Simulation summary

* Ta-In compound Ta3In in Pm-3n: SevenNet-0 (machine-learned potential) shear modulus (Hill average) 40.04 GPa, Young's modulus (Hill average) 112.0 GPa, elastic constant C11 232.1 GPa, elastic constant C12 161.9 GPa, elastic constant C44 43.75 GPa, highest zone-centre vibration of the computed cell 157.1 cm⁻¹
* Fe-Ru-Mg-Ga compound Fe2Ru4MgGa in P4/mmm: MACE-MPA-0 (machine-learned potential) volume 14 Å³ per atom
* ordered BaCu2Te1.25Se0.75 in Pm: MACE-MPA-0 (machine-learned potential) volume 25 Å³ per atom
* Cl8 N1 Sc5 in C2/m, neutral V_Sc defect (12-fold site), 28-atom cell, from the pure elements: PET-OMat-S (machine-learned potential) formation energy 1.8 eV
* ordered SnS0.2Se0.8(100) in I4/mmm, 4.2 Å film: CHGNet 0.3.0 (machine-learned potential) surface energy 0.1 J/m²
* La-Mn-Re-In compound La2MnReIn10 in I4/mmm: r²SCAN computed band gap 0.0 eV
* ordered Sn0.5Ge0.5S0.5Se0.5 in Pmmn: GGA-PBEsol lowest optical phonon at the zone centre (negative if imaginary) -107.8 cm⁻¹
* Y2SnC (yttrium tin carbide) in R-3m: GGA-PBEsol (remark: without LO-TO splitting) highest zone-center phonon frequency 456 cm⁻¹
* Rh-Cu-Ga compound Rh3CuGa4 in I4/mmm, (100) surface, 10.1 Å film: r²SCAN surface energy 1.4 J/m²
* CuAg3Bi2O8 (copper silver bismuth oxide) in P-1: GGA-PBEsol volume 13 Å³ per atom
* Ba-Sr-Ca-Pt compound BaSrCa2Pt in P2/m, Zr_Ca defect, 1 in 12: HSE density of states within about 0.4 eV of the Fermi level 0.703 states/eV per atom
* Ba-Ag-In compound Ba4AgIn in P4/mmm, (101) surface, 15.9 Å film: r²SCAN mean distance to the nearest neighbour 3.327 Å, distance between the film's outermost nuclei 14.80 Å, shortest distance between two atoms 3.101 Å
* InGa6Sb7 in P1, B substituting for Ga (site 1 of 3), 1 in 12: HSE (remark: doubtful: the cell isn't fully relaxed) computed widest gap near the Fermi level 0.833 eV, computed gap between filled and empty levels 0.833 eV
* Pd-Ni-Au compound Pd2NiAu in R-3m, (11-20) surface, 6.9 Å film: HSE12s (remark: doubtful: it includes the strain energy of another functional's geometry) surface energy 1.4 J/m²
* Mn-Al compound Mn2Al in I4/mmm, (110) surface, 9.7 Å film: r²SCAN mean distance to the nearest neighbour 2.337 Å, distance between the film's outermost nuclei 8.303 Å, shortest distance between two atoms 2.210 Å
* Sr2SnI6 in R-3m, neutral H interstitial, 36-atom cell: rVV10 net spin moment of the cell 1 μB, largest spin moment on one atom 0.412 μB